Computed values

The band of the umbrella of CH3 bonded to Pt (the lower in wavenumber of 2 such; 2 modes per cell) at the reacting site after the step Pt(MeCp)Me3 → C9H15Pt* + H* (Pt(MeCp)Me3 dissociates at a C-H bond of the ring's methyl) on pristine Ru(0001) slab (computational cell 1.0 nm² in area) was studied in r²SCAN+rVV10 (remark: not checked against measurements; the product may have lower forms), where its IR intensity per cell with the field normal to the surface equals 0.0 km/mol. Within r²SCAN on HSE06 geometries, Vac_O–Si_La in hexagonal La2O3 [P-3m1, trigonal] (charge +2, spin 1/2, on the O site with 6 La at a mean 2.73 Å, about Cs symmetry, nucleus: La with 6 O at 2.33 to 2.66 Å, 3.85 Å from the atom with the most spin, mean of 2 alike) (remark: the isotropic part lacks core polarization) is found to have an A_iso(¹³⁹La) of 204 MHz and a lanthanum-139 axial hyperfine parameter b (with A∥ = a + 2b) of 24.3 MHz. An O atom (bonded to 2 In, 1 Ga and 1 Zn; 3.26 Å from the defect) at an O vacancy with one H 2.2 Å away (charge -1; as H on metal; the missing O was bonded to 1 In, 1 Ga and 1 Zn; the metals nearest to the vacant site are In at 1.6 Å, Ga at 1.7 Å, Zn at 2.5 Å, Zn at 2.7 Å and Ga at 3.7 Å) in amorphous InGaZnO4 was studied in LAK on r²SCAN geometries (remark: such values missed their lab check; a learned potential made the glass; metals trap two of the electrons, and in HSE06 such forms are almost never as stable as charge +1), where its ¹⁷O C_Q equals 3.57 MHz. Within r²SCAN+rVV10, the reaction CH3* + H* → CH4(g) (recombinative desorption) at facing atoms of two dimer rows (Ge-CH3 and Ge-H) on otherwise clean germanium (001)-(2×1) surface (slab model with a 2.56 nm² lateral cell) is found to have a TS distance between the C and H atoms that become bonded of 1.63 Å, a TS bond length of the Ge–C bond that is cleaved of 2.50 Å, a TS bond length of the Ge–H bond that is cleaved of 1.71 Å and a lower bound on ν_imag at the transition state of 1007 cm⁻¹. Within rev-vdW-DF2, solid Hf(C5H15N2Si)3Cl (C5H15N2Si has SMILES CN(C)[N-][Si](C)(C)C) (molecular crystal, space group P21/c, 4 formula units per primitive cell, hypothetical packing copied from the Zr analogue) (remark: this method missed its lab check on differences between like compounds; this functional's sublimation energies depend on the pseudopotentials) is found to have a vibrationless sublimation energy Δ_subE at 0 K of 139.5 kJ/mol, a molar enthalpy of sublimation at T = 298 K, taken as the electronic sublimation energy minus 2RT of 134.5 kJ/mol, an intermolecular cohesive energy (molecules fixed in their crystal conformation) of 147.8 kJ/mol and a negative of the monomer deformation energy in the crystal (−E_def) of -8.3 kJ/mol. Sb2Te3 [R-3m, rhombohedral] (tetradymite structure, [10-10] tension, transverse and shear stresses relaxed) was studied in r²SCAN+rVV10 (remark: this method missed its lab check; in r2SCAN+rVV10 an instability sets in before the peak), where its ideal tensile strength (first maximum of the true stress) equals 6.39 GPa and its ratio of theoretical strength to Young's modulus (σ_th/E) equals 0.112. A Cl atom (bonded to Mo) of intact adsorbed MoCl5 on amorphous Al2O3 with 7.2 OH groups/nm² (0.90 nm⁻² coverage) was studied in r²SCAN+rVV10 (remark: one small patch, and a learned potential made the glass; the surface is metastable, as it has a lower form), where its Cl-Mo bond distance equals 2.23 Å and its Δz above the uppermost heavy atom of the adsorbate-free surface equals 2.9 Å. Au_Ti in antiferrodistortive TiSrO3 (charge -2, spin 1/2, about C1 symmetry, nucleus: Ti with 6 O at 1.82 to 2.07 Å, 3.9 Å from the atom with the most spin) was studied in DD-PBE0 on HSE06 geometries (remark: hardly checked against measurements for such a metal; this charge is never the stable one; some of the distortion may be the host's own), where its ⁴⁷Ti isotropic hyperfine coupling constant equals -5.39 MHz and its dipolar hyperfine constant T for ⁴⁷Ti (A∥ = a_iso + 2T) equals -1.26 MHz. A Zn atom (with a share of the trapped electrons; neighbours O at 1.99, 2.06 and 2.17 Å; nearest metal Zn at 2.43 Å; 1.6 Å from the defect) at an O vacancy with one H 2.4 Å away (charge -1; as H on metal; the missing O was bonded to 1 In and 2 Zn; the metals nearest to the vacant site are Zn at 1.5 Å, Zn at 1.6 Å, In at 2.4 Å, Zn at 2.8 Å and Zn at 2.9 Å) in amorphous InGaZnO_x (In/Ga/Zn molar ratio 5/1/6) was studied in HSE06 ΔSCF on r²SCAN geometries (remark: not checked against measurements; a learned potential made the glass; it may ionize in a larger cell; metals trap two of the electrons, and in HSE06 such forms are almost never as stable as charge +1; without the cell's charged background, about 0.2 eV higher per unit of positive charge), where its Zn 2p core-level binding energy shift relative to the Zn average in the defect-free film equals -0.24 eV. Au [Fm-3m, cubic] (pure shear stress on the (111) plane in the [1-10] direction) was studied in DFT (PBEsol) (remark: so low a stress is rough, and there may be a later peak), where its true (Cauchy) shear stress when sheared by 17.5% equals 0.56 GPa. Within RPBE on r²SCAN geometries, one impact of a neutral 25 eV Kr atom on pristine copper (111) surface (at normal incidence, aiming point 0.1 Å from the highest Cu atom, line of incidence 0.10 Å from surface Cu and 1.36 Å from Cu at a depth of 2.1 Å, substrate at 0 K, when the force on the projectile peaks) (remark: not checked against measurements; one trajectory, not a mean) is found to have an E_pot − E_pot(slab at rest, projectile at ∞) of 13.23 eV. Within r²SCAN+rVV10 with PBEsol's Born charges and ε∞, the 8-formula-unit BaTiO3 perovskite supercell with 1 Nb substituted for Ti and 1 N for O (most stable configuration found, fully relaxed cell, monoclinic Cm, pseudocubic a ≤ b ≤ c, monodomain, constant strain, T = 0 K) (remark: this method missed its lab check; the cell is polar, so this may be a frozen ferroelectric's response) is found to have a mean zero-frequency dielectric permittivity ε(0) of 50.3, an ε_s along a of 61.5, an ε_b(0) of 61.5 and a static dielectric constant along c of 27.8.